Simulation summary

Formula, Case, Method, Remark, Total-energy difference (this phase minus rutile) [meV per formula unit]
anatase TiO2 with 2 Al for Ti and 1 Mo for Ti in 8 formula units, "lowest arrangement found, stress-free", LDA, the same calculation in r2SCAN+rVV10 missed its lab check; these methods wrongly put other TiO2 phases below rutile, -13.9
baddeleyite-type TiO2 with 5 Hf for Ti in 8 formula units, "one quasi-random cell, stress-free", GGA-PBEsol, not checked against measurements; these methods wrongly put other TiO2 phases below rutile; the baddeleyite-type cell's phonons weren't tested, -83.8
anatase TiO2 supercell of 16 formula units with 1 La substituting for Ti and 1 F for O, "lowest arrangement found, stress-free", HSE06 on r2SCAN+rVV10 geometries, the same calculation in r2SCAN+rVV10 missed its lab check; the rutile cell is partly reconstructed; the rutile cell can't hold a distortion that may lower it; these methods wrongly put other TiO2 phases below rutile, -121.6
anatase TiO2 supercell of 16 formula units with 1 Sr substituting for Ti and 2 F for O, "lowest arrangement found, stress-free", LDA, the same calculation in r2SCAN+rVV10 missed its lab check; the rutile cell can't hold a distortion that may lower it; these methods wrongly put other TiO2 phases below rutile, -86.4
α-PbO2-type TiO2 with 1 Ca for Ti and 1 O vacancy in 8 formula units, "lowest arrangement found, stress-free", r2SCAN+rVV10, this method missed its lab check; the α-PbO2-type cell is partly reconstructed; these methods wrongly put other TiO2 phases below rutile; the α-PbO2-type cell's phonons weren't tested, -88.9
anatase TiO2 with 1 Mg for Ti and 2 Ta for Ti in 8 formula units, "lowest arrangement found, stress-free", r2SCAN+rVV10, this method missed its lab check; these methods wrongly put other TiO2 phases below rutile, 17.4
brookite (TiO2)_8 containing 1 substitutional Zr at Ti positions, stress-free, GGA-PBEsol, the same calculation in r2SCAN+rVV10 missed its lab check; these methods wrongly put other TiO2 phases below rutile; the brookite cell's phonons weren't tested, -48.9
brookite TiO2 with 6 Hf for Ti in 8 formula units, "one quasi-random cell, stress-free", GGA-PBEsol, the same calculation in r2SCAN+rVV10 missed its lab check; these methods wrongly put other TiO2 phases below rutile; the brookite cell's phonons weren't tested, -22.5
brookite TiO2 with 1 Al for Ti and 1 Ta for Ti in 8 formula units, "lowest arrangement found, stress-free", HSE06 on r2SCAN+rVV10 geometries, the same calculation in r2SCAN+rVV10 missed its lab check; these methods wrongly put other TiO2 phases below rutile; the brookite cell's phonons weren't tested, -38.2
Sc-doped anatase TiO2 with 2 Sc substituting for Ti and 1 oxygen vacancy per 16 formula units, "lowest arrangement found, stress-free", GGA-PBEsol, the same calculation in r2SCAN+rVV10 missed its lab check; the rutile cell can't hold a distortion that may lower it; these methods wrongly put other TiO2 phases below rutile, -44.7
α-PbO2-type TiO2 with 2 Zn for Ti and 2 O vacancies in 8 formula units, "lowest arrangement found, stress-free", LDA, the same calculation in r2SCAN+rVV10 missed its lab check; the rutile cell is probably only metastable; the α-PbO2-type cell is probably only metastable; the α-PbO2-type cell is partly reconstructed; these methods wrongly put other TiO2 phases below rutile; the α-PbO2-type cell's phonons weren't tested, -132.2
"substitutionally doped TiO2 (α-PbO2 prototype, 8 formula units) with La occupying 2 of the Ti sites and Cl occupying 2 of the O sites", "lowest arrangement found, stress-free", GGA-PBEsol, the same calculation in r2SCAN+rVV10 missed its lab check; the rutile cell is probably only metastable; the rutile cell is partly reconstructed; the α-PbO2-type cell is partly reconstructed; these methods wrongly put other TiO2 phases below rutile; the α-PbO2-type cell's phonons weren't tested, -119.8
α-PbO2-type polymorph of TiO2 with 3 substitutional Sn (Ti site) per 8 TiO2 units, "one quasi-random cell, stress-free", HSE06 on r2SCAN+rVV10 geometries, the same calculation in r2SCAN+rVV10 missed its lab check; these methods wrongly put other TiO2 phases below rutile; the α-PbO2-type cell's phonons weren't tested, -5.8
In-doped anatase TiO2 with 2 In substituting for Ti and 1 oxygen vacancy per 12 formula units, "lowest arrangement found, stress-free", GGA-PBEsol, the same calculation in r2SCAN+rVV10 missed its lab check; the rutile cell can't hold a distortion that may lower it; these methods wrongly put other TiO2 phases below rutile, -33.6
anatase TiO2 with 2 B for Ti and 1 O vacancy in 12 formula units, "lowest arrangement found, stress-free", r2SCAN+rVV10, this method missed its lab check; the rutile cell is partly reconstructed; the rutile cell can't hold a distortion that may lower it; these methods wrongly put other TiO2 phases below rutile, 15.7
La-doped anatase TiO2 with 2 La on the Ti sublattice and 2 H at interstitial sites per 8 f.u., "lowest arrangement found, stress-free", LDA, the same calculation in r2SCAN+rVV10 missed its lab check; the rutile cell is probably only metastable; the rutile cell is partly reconstructed; the anatase cell is partly reconstructed; these methods wrongly put other TiO2 phases below rutile, -136.7